Computed values

## Ru(0001), with a quarter layer of O in hcp hollows (2×2), C atom (bonded to 2 O and C) of intact adsorbed acetic acid, coverage 0.99 per nm²
RPBE ΔSCF on r2SCAN+rVV10 geometries results
C 1s core-level binding energy (CLBE, Fermi-level reference, aligned to one measured peak): 287.45 eV

## amorphous SiO2 with 4.1 OH per nm², reaction O-[C3H9Si]* + Ru(acac)3 → O-Ru(acac)2* + [C3H9Si]acac (Ru(acac)3 = tris(acetylacetonato)ruthenium) at a full inhibitor layer of (dimethylamino)trimethylsilane (bound by SiMe3(NMe2) + H* → SiC3H9* + C2H7N; 2.8 per nm²), less one molecule per cell,, 1.45 nm² cell, gas at 10 Pa
transition-state theory on HSE06-D3(BJ)//r2SCAN+rVV10 results
remark: not checked against measurements; a higher saddle may lie on the way; crowded by its periodic images; one patch of a glass that a learned potential made; the slab has a lower form; with estimated vibrations
log10 of the site-normalised net rate (s⁻¹) at 150 °C, parallel reactions not considered: -39.5
log10 of the site-normalised net rate (s⁻¹) at 250 °C, parallel reactions not considered: -32.9
log10 of the site-normalised net rate (s⁻¹) at 350 °C, parallel reactions not considered: -28.4

## amorphous InGaZnO4 of low density (5.24 g/cm³), O atom (bonded to 2 In and 1 Ga; 3.87 Å from the defect) at interstitial H (charge -1; as H on metal; nearest metals In at 1.7 Å, Ga at 3.1 Å, Ga at 3.5 Å, Zn at 3.7 Å and Ga at 3.7 Å)
HSE06 on r2SCAN geometries results
remark: such values missed their lab check; a learned potential made the glass; usually not the lowest form at this charge
¹⁷O quadrupolar coupling constant C_Q: 4.18 MHz

## α-Al2O3, Li_Al defect, ground-state configuration in each charge state
HSE06 results
remark: not checked against measurements
ΔV_rel (q = -1, EF = EV): 4.0 Å³
Ω_rel for q = -1 with EF at the conduction-band minimum: -4.2 Å³

## solid Ru(C5Me5)2, molecular crystal, space group Cmce, 2 formula units per primitive cell, hypothetical packing copied from the Fe analogue
PBE0-D4//rev-vdW-DF2 results
remark: the same calculation in rev-vdW-DF2 missed its lab check on differences between like compounds; melting and decomposition are ignored; this method overstates metal-organics' vapor pressures, on average over tenfold
log₁₀[p_vap(25 °C)/Pa]: 1.1
log₁₀[p_vap(75 °C)/Pa]: 3.2
log₁₀[p_vap(125 °C)/Pa]: 4.8
log₁₀[p_vap(175 °C)/Pa]: 6.0
sublimation point at 1 Torr: 320 K

## the gas-phase dissociation As(NMe2)2⁺ → As(NMe2)⁺ + NMe2
ωB97M-V//ωB97X-D3(BJ) results
remark: not checked against measurements
reaction energy for dissociation at 0 K: 3.31 eV

## BaCu2As2 in I4/mmm, after r2SCAN structural relaxation
r2SCAN results
specific Sharvin conductance, (001) plane: 0.359 ×10¹⁵ S/m²
specific Sharvin conductance, (100) plane: 0.546 ×10¹⁵ S/m²
specific Sharvin conductance, (110) plane: 0.533 ×10¹⁵ S/m²
specific Sharvin conductance, (101) plane: 0.530 ×10¹⁵ S/m²
specific Sharvin conductance, (111) plane: 0.531 ×10¹⁵ S/m²

## La-substituted InGaZnO4 (R3m, 25% of the In sublattice, 3.1×10²¹ cm⁻³), non-SOC calculation, crystal with distinct Ga and Zn layers, ordered array of charge-neutral dopants, undoped lattice constants from r2SCAN
HSE06 on r2SCAN geometries results
remark: not checked against measurements
number of delocalized host-band carriers per dopant atom: 0.00
calculated Eg (undoped host): 2.996 eV
calculated gap between occupied and unoccupied bands of the doped supercell at the sampled k-points: 3.328 eV

## transition state of the gas-phase ligand exchange MoO2I2 + SiH3N(CH3)2 → MoO2(N(CH3)2)I + SiH3I, along the singlet reaction coordinate
ωB97X-D3(BJ) results
length of the Mo-I bond being cleaved: 2.99 angstrom
breaking-bond Mo-I MBO: 0.48
length of the Si-N bond being cleaved: 2.39 angstrom
breaking-bond Si-N MBO: 0.24
forming Mo–N bond length: 2.02 angstrom
Mayer bond order of the incipient Mo···N bond: 0.76

## NbP in I4_1md, free-standing [100] NW (diameter 0.78 nm), wire stoichiometry Nb5P5, 10 atoms in the 1D unit cell
PBEsol on rescaled r2SCAN geometries results
remark: not checked against measurements
E − E_bulk per atom at 0 K: 1.128 eV/atom
excess energy normalized by the nominal surface area at 0 K: 2.23 J/m2

## the reaction SiBrI* → SiI* + Br* on Si-terminated hexagonal MoSi2(10-11)
harmonic transition-state theory on optB88-vdW//rev-vdW-DF2 results
remark: the same calculation in rev-vdW-DF2 missed its lab check on barriers; the surface itself rearranges
log10(k1/s⁻¹), forward step, T = 200 °C: 9.3
log10(k1/s⁻¹), forward step, T = 300 °C: 9.8
log10(k1/s⁻¹), forward step, T = 400 °C: 10.2
log10 of the reverse rate constant in s⁻¹ at 300 °C, per site at unit coverages: 6.4

## polar orthorhombic (Pca21) Hf0.5Zr0.5O2 with Sc on 3.12% of the cation sites and Ta on 3.12% of the cation sites, zero stress, single Hf15Zr15ScTaO64 SQS, homogeneous polarization switching via the tetragonal phase
r2SCAN+rVV10 results
remark: not checked against measurements
ferroelectric switching barrier: 62.3 meV per formula unit
energy of the switched state referenced to the as-built state, dopants staying on the same sites: 0.4 meV per formula unit
spontaneous polarisation along c, taken as half the switched charge: 53.8 μC/cm²

## a 4-atom Bi cluster on Ta(110), lowest form found, unreacted with the surface
r2SCAN+rVV10 results
remark: this method missed its lab check
−E_form per atom of the adsorbed cluster, relative to isolated adatoms (positive = stable): 0.06 eV
detachment energy of one atom to an isolated adatom: 0.07 eV
average binding energy per atom of the supported cluster, free-atom reference (positive = bound): 4.30 eV
E_frag (2 + 2 atoms, fragments adsorbed): 0.11 eV

## the product complex of the gas-phase protolysis ScCp3 + HCl → ScCp2Cl + CpH, singlet
r2SCAN-D4//ωB97X-D3(BJ) results
remark: not checked against measurements
ΔH_298 with respect to the isolated reactants: -136.8 kJ/mol

## gas-phase abstraction Ru(CH2CHCHCH2)(PhEt) + CH3 → Ru(cyclo[C(CH2CH2)CHCHCHCHCH])(CH2CHCHCH2) + CH4, PhEt: ethylbenzene
PW6B95-D3(BJ)//ωB97X-D3(BJ) results
remark: the same calculation in ωB97M-V missed its lab check on transition metals' reaction enthalpies
reaction enthalpy ΔHr (298 K): -20.8 kJ/mol

## the reaction C2H6* → C2H5* + H* on Rh(211)
optB88-vdW//rev-vdW-DF2 results
remark: not checked against measurements
ΔE_rxn (species adsorbed separately): -0.21 eV

## amorphous HfO2 surface with an OH density of 6.7 nm⁻², reaction O-H* + HfCp(NMe2)3 → O-Hf(C5H5)(NMe2)2* + HNMe2 (HfCp(NMe2)3 = (cyclopentadienyl)tris(dimethylamido)hafnium) at a full inhibitor layer of methanesulfonic acid (bound by MeSO3H + OH* → CH3SO3* + H2O; 4.2 per nm²), less one molecule per cell,, A = 1.19 nm², P = 10 Pa
transition-state theory on rev-vdW-DF2//r2SCAN+rVV10 results
remark: not checked against measurements; a spectator ligand has slipped on or left its metal; an unconfirmed saddle; one patch of a glass that a learned potential made; the reference layer relaxed to a lower form; with estimated vibrations
log10 of the site-normalised net rate (s⁻¹) at 150 °C, parallel reactions not considered: -19.0
log10 of the site-normalised net rate (s⁻¹) at 250 °C, parallel reactions not considered: -16.8
log10 of the site-normalised net rate (s⁻¹) at 350 °C, parallel reactions not considered: -15.3

## hydroxylated monoclinic ZrO2(-111), with 4.5 bridging OH per nm², reaction O-H* + Ru(tmm)(CO)3 → O-Ru(CO)3(tmm·H)* (Ru(tmm)(CO)3 = tricarbonyl(trimethylenemethane)ruthenium) at a full inhibitor layer of (dimethylamino)trimethylsilane (bound by SiMe3(NMe2) + H* → SiC3H9* + C2H7N; 3.0 per nm²), 1.33 nm² cell
optB88-vdW//r2SCAN+rVV10 results
remark: not checked against measurements; from a constrained structure, not a true saddle
saddle-point energy relative to the isolated reactants: 3.67 eV
activation energy from the adsorbed state: 4.25 eV
shift of the transition-state energy by the inhibitor, inhibited less uninhibited surface, each at its best site: 3.54 eV

## Si(100)-(2×1):Cl with one Cl on each dimer atom, etch step (*Si)SiCl3 + Cl(g) → *Si• + SiCl4(g) (Cl• breaking the last Si-Si back bond; once the site has reacted with 2 Cl2; Ge in place of one of the site's Si neighbours), 1.18 nm² surface cell
rev-vdW-DF2//r2SCAN+rVV10 results
remark: not checked against measurements; includes the strain of a crowded layer
reaction energy of the product desorption step: 0.31 eV

## gaseous P(NH2)⁻, doublet, anion of: amidophosphorus
ωB97X-D3(BJ) results
P–N distance: 1.757 angstrom

## wurtzite Al0.75Sc0.25N with Ga on 8.33% of the cation sites, (0001) film at 0% biaxial strain, one quasi-random Al32Sc12Ga4N48 cell, single domain
LDA results
remark: not checked against measurements
piezoelectric stress constant e33: 2.34 C/m2
piezoelectric stress constant e31: -0.75 C/m2
piezoelectric stress constant e15: -0.30 C/m2
clamped-film piezoelectric coefficient e31,f: -2.07 C/m2

## wurtzite AlN with compensating vacancies on 2.08% of the cation sites and compensating vacancies on 2.08% of the N sites, stress-free, Al47N47 cell
r2SCAN results
remark: the same calculation in HSE06 missed its lab check
calculated Eg (counting any defect levels): 1.58 eV

## gas-phase dissociative ionization e⁻ + ZrCp(NMe2)3 → ZrCp(NMe2)2⁺ + NMe2 + 2 e⁻
PBE0-D3(BJ)//ωB97X-D3(BJ) results
remark: not checked against measurements
reaction threshold energy from thermochemistry at 0 K: 8.62 eV

## L12 MgAg3 in Pm-3m
r2SCAN results
remark: not checked against measurements
product of bulk resistivity and electron mean free path, ρ₀λ, for constant mean free path: 8.60 ×10⁻¹⁶ Ω m²

## the reaction SiH3OC(CH3)(CHC(CH3)(O))* → acac* + SiH3* on Ni(111), acac: acetylacetonate
RPBE//rev-vdW-DF2 results
remark: not checked against measurements; a lower, chelated state may have been missed
ΔE_rxn (species adsorbed separately): -0.39 eV

## Sc–Pd pair (neutral atoms, isolated), lowest electronic state found, head-on collision, vs. center-of-mass energy
scalar-relativistic Hartree-Fock results
remark: not checked against measurements
classical turning point at 1 eV: 1.940 angstrom
classical turning point at 3 eV: 1.775 angstrom
classical turning point at 10 eV: 1.526 angstrom
classical turning point at 30 eV: 1.293 angstrom
classical turning point at 100 eV: 1.031 angstrom
classical turning point at 300 eV: 0.808 angstrom

## CH2CCH2 on Si-terminated tetragonal WSi2(112)
detailed balance with unit sticking on optB88-vdW//rev-vdW-DF2 results
remark: the same calculation in rev-vdW-DF2 missed its lab check on binding energies
desorption rate constant at 200 °C, log10(k/s⁻¹): -2.2
desorption rate constant at 300 °C, log10(k/s⁻¹): 1.3
desorption rate constant at 400 °C, log10(k/s⁻¹): 3.7

## the gas-phase dissociative ionization e⁻ + In(allyl)2 → In(allyl) + allyl⁺ + 2 e⁻
r2SCAN-D4//ωB97X-D3(BJ) results
remark: not checked against measurements; a structure keeps a stray imaginary mode
reaction threshold energy from thermochemistry at 0 K: 8.52 eV

## solid Al(C12H28NSi2)2(Me) (C12H28NSi2 has SMILES CC(C)(C)C(=C[Si](C)(C)C)[N-][Si](C)(C)C), molecular crystal, SG P21/c, 4 f.u./primitive cell
r2SCAN+rVV10//rev-vdW-DF2 results
remark: the same calculation in rev-vdW-DF2 missed its lab check on differences between like compounds
electronic sublimation energy (no vibrational corrections): 146.5 kJ/mol
enthalpy of sublimation at 298 K, estimated as the static sublimation energy minus 2RT: 141.6 kJ/mol

## gaseous IrMeF, name: fluoro(methyl)iridium
binary-encounter-Bethe (BEB) theory on Hartree-Fock orbitals with an ωB97M-V threshold results
remark: not checked against measurements; Hartree-Fock's electronic state may differ from DFT's; a ground state's spin is unsure
peak electron-impact TICS: 9.51 Å²
electron ionization (EI) cross-section peak energy: 84 eV

## amorphous Si3N4 with 4.3×10¹⁴ cm⁻² NH2 and 4.3×10¹⁴ cm⁻² NH, reaction [C2F3O2]* + Hf(NMe2)4 → NMe2* + [C2F3O2]Hf(NMe2)3 (Hf(NMe2)4 = tetrakis(dimethylamido)hafnium) at a full inhibitor layer of CF3COOH (bound by CF3COOH + NH2* → C2O2F3* + NH3; 3.4 per nm²), A = 1.16 nm², P = 10 Pa
transition-state theory on optB88-vdW//r2SCAN+rVV10 results
remark: not checked against measurements; an unconfirmed saddle; its edge-sharing tetrahedra may be unusually reactive; one patch of a glass that a learned potential made; the slab has a lower form; with estimated vibrations
log10 of the forward rate constant from the adsorbed state (s⁻¹) at 250 °C: -16.9

## Cu2O(100) with a bridging OH density of 5.6 nm⁻², as a model of the native oxide on Cu, HfCl4 adsorbed on a full inhibitor layer of (dimethylamino)trimethylsilane (bound by SiMe3(NMe2) + H* → SiC3H9* + C2H7N; 2.8 per nm²), less one molecule per cell,, 1.43 nm² supercell
HSE06-D3(BJ)//r2SCAN+rVV10 results
remark: not checked against measurements; includes a rearrangement of the surface
non-dissociative adsorption energy (negative if bound): -1.71 eV